{"formula": "zinc-blende AlAs", "sg": "F-43m", "case": "K_i center", "xc": "DFT-r2SCAN", "nearest-neighbour distance dNN of K (neighbour: Al), charge +1 [Å]": 2.69}